{"formula": "amorphous indium zinc oxide with an atomic In:Zn ratio of 2:1", "case": "H atom (of a hydroxyl; nearest O at 1.016 and 2.77 Å; its O has Zn at 2.10 Å (which has 4 O), In at 2.15 Å (5 O), In at 2.23 Å (5 O); H at 1.260 Å) at two interstitial H from a split H2 (charge 0; as one H on metal and a hydroxyl; the metals nearest to either H are Zn at 1.8 Å, In at 2.0 Å, Zn at 2.5 Å, In at 2.6 Å and In at 2.6 Å)", "xc": "HSE06 on r²SCAN geometries", "remark": "such values missed their lab check, which had only other elements; a learned potential made the glass", "C_Q (e²qQ/h) of ²H [MHz]": 0.173, "EFG tensor asymmetry": 0.05}
{"formula": "c-indium sesquioxide", "case": "O interstitial neighboring In-site W (O_i–W_In), charge +1, C1 symmetry, local vibrational mode: the 2nd highest of 5", "xc": "HSE06 at r²SCAN's lattice", "remark": "its lab check passed, but had no case like this", "harmonic wavenumber [cm⁻¹]": 735}
{"formula": "magnesium fluoride (MgF2)", "sg": "#136", "case": "rutile-type structure, uniaxial tension along [100], other stresses relaxed", "xc": "r2SCAN", "interatomic distance of the most elongated Mg-F neighbor pair at 27.5% strain in tension [Å]": 2.292, "interatomic distance of the most elongated Mg-F neighbor pair at 30% strain in tension [Å]": 2.341, "interatomic distance of the most elongated Mg-F neighbor pair at 32.5% strain in tension [Å]": 2.392}
{"formula": "Cl/Si(100)-(2×1) (two Cl per dimer, one on each atom)", "case": "one impact of a neutral 50 eV Ar atom, incident at 55° from the normal, on a line that passes 0.91 Å from Cl 1.9 Å above the top and 1.65 Å from Si 1.2 Å below the top, slab at 0 K", "xc": "RPBE molecular dynamics", "remark": "not checked against measurements; one trajectory, not a mean", "largest depth attained by Ar along the inward normal from the uppermost host atom (negative above it) [Å]": 0.52, "maximum kinetic energy of any recoiling slab atom [eV]": 18.21}
{"formula": "an extra Tl atom in fluorosilicate glass (SiOF) with 7% F", "case": "charge +1, mean over cells", "xc": "r2SCAN", "remark": "not checked against measurements; the glass is a bond-switching model", "Em for migration 10 Å away from the lowest-energy site [eV]": 1.14}
{"formula": "interstitial hydrogen in the subsurface region of stepped Rh(211)", "case": "weakest-bound H at 9.9 atoms/nm² (7/cell), most stable site at 2.15–4.3 Å depth, others still adsorbed", "xc": "BEEF-vdW on rescaled rev-vdW-DF2 geometries", "remark": "the same calculation in rev-vdW-DF2 missed its lab check on pure metals", "energy relative to the adsorbed state H* [eV]": 0.65}
{"formula": "zincblende indium(III) phosphide", "sg": "#216", "case": "In-site vacancy neighboring In-site Sc (VIn–ScIn), at the lowest point of the migration energy curve", "xc": "r2SCAN", "remark": "a rival form or path lies close; this method missed its lab check", "relaxation volume of the defect with charge -3, electron chemical potential at the VBM [Å3]": -18.3, "defect relaxation volume in charge state -3 at EF = E_CBM [Å3]": -59.3}
{"formula": "scandium-doped Hf0.25Zr0.75O2 in the polar Pca2_1 phase, Sc on 12.5% of cation sites with compensating V_O on 3.12% of O sites", "case": "fully relaxed, single Zr21Hf7Sc4O62 SQS", "xc": "LDA", "remark": "not checked against measurements", "cell parameter a [Å]": 5.147, "b-axis length [Å]": 5.015, "cell parameter c [Å]": 5.040}
{"formula": "Pca2₁ Hf0.5Zr0.5O2 with Ba on 6.25% and Nb on 12.5% of the cation sites", "case": "fully relaxed, single Hf13Zr13Nb4Ba2O64 SQS", "xc": "LDA", "remark": "not checked against measurements", "isotropic aggregate bulk modulus, (KV + KR)/2 [GPa]": 201, "GH [GPa]": 98}
{"formula": "monolayer MoSe2", "case": "etch step ClF3(g) → ClF2 (near the surface, with no covalent bond to it) + F (on 1 Se), where the ClF2 is held as an anion (ClF3 breaking its Cl-F bond), 1.51 nm² cell", "xc": "transition-state theory on rev-vdW-DF2//r²SCAN+rVV10", "remark": "not checked against measurements", "log10 of the reaction rate per free site in s⁻¹ from the gas phase at 1 Torr and 600 °C": 4.3, "base-10 logarithm of the first-order rate constant in s⁻¹ for reaction of the adsorbed reactant at 25 °C": 10.8, "base-10 logarithm of the first-order rate constant in s⁻¹ for reaction of the adsorbed reactant at 250 °C": 11.6, "base-10 logarithm of the first-order rate constant in s⁻¹ for reaction of the adsorbed reactant at 600 °C": 12.1}
{"formula": "fifth transition state in the aqueous cleavage of the Ge-O bond of GeF3-OSi(OH)3 (a cluster model of a silicate of Ge) by OH⁻", "case": "3 further explicit waters, etchant at 1 mol/L, associative path; at this point: H transfer", "xc": "ωB97M-V/SMD//B3LYP-D4", "Ge-O WBO (bond to leaving group)": 0.43, "IAO atomic charge at the Ge centre [e]": 1.78, "q_IAO(leaving O) [e]": -0.93}
{"formula": "antipolar orthorhombic Pbca Hf0.5Zr0.5O2 with cation fractions of 6.25% yttrium and 6.25% tantalum", "case": "on a (001) polar-phase template at -2% epitaxial strain, in its own energetically favored orientation, one Hf14Zr14Y2Ta2O64 quasirandom configuration", "xc": "r²SCAN+rVV10", "remark": "not checked against measurements", "computed energy gap (counting any defect levels) [eV]": 4.17}
{"formula": "gaseous Ta(NEt2)2", "case": "name: bis(diethylamido)tantalum", "xc": "binary-encounter-Bethe (BEB) theory on G0W0 levels//ωB97X-D3(BJ)", "remark": "not checked against measurements", "electron-impact TICS at 8 eV [Å²]": 1.87, "electron-impact TICS at 10 eV [Å²]": 3.72, "electron-impact TICS at 12 eV [Å²]": 5.58, "electron-impact TICS at 15 eV [Å²]": 9.49, "electron-impact TICS at 20 eV [Å²]": 17.3, "electron-impact TICS at 30 eV [Å²]": 27.9}
{"formula": "amorphous gallium zinc oxide with an atomic Ga:Zn ratio of 1:1", "case": "O atom (bonded to 2 Ga and 1 Zn; 2.89 Å from the defect) at an O vacancy holding two H (charge +2; as one H on metal and a hydroxyl; the missing O was bonded to 2 Ga and 1 Zn; nearest metals Zn at 1.7 Å, Ga at 1.8 Å, Ga at 3.0 Å, Ga at 3.1 Å and Ga at 3.6 Å)", "xc": "r2SCAN", "remark": "not checked against measurements; a learned potential made the glass; includes a lasting rearrangement of the glass; without the cell's charged background, about 0.2 eV higher per unit of positive charge; with the core hole its sign may differ", "initial-state O 1s core-level binding energy shift relative to the O average in the defect-free film [eV]": 0.26, "initial-state oxygen 1s core-electron binding energy minus that of the same atom without the defect [eV]": 0.15}
{"formula": "[Sr(C6H4O2)(OH)(H2O)6]⁻ anion in water", "case": "distorted capped square antiprismatic, singlet, ligand bound by 2 phenolic O; ligand, in any protonation state: catecholate", "xc": "B3LYP-D4/C-PCM with no outer waters", "harmonic wavenumber of the highest-frequency mode [cm⁻¹]": 3845}
{"formula": "AbC BcA parallel bilayer, CdI2-type ZnBr2 on ZrSe2", "case": "sites labeled bottom to top, uppercase for anions and lowercase for cations, strained to the same lattice parameter", "xc": "optB86b-vdW", "remark": "not checked against measurements", "energy of the valence band top measured from the vacuum level above [eV]": -5.606, "conduction band edge Ec relative to the vacuum level on the upper side [eV]": -5.252}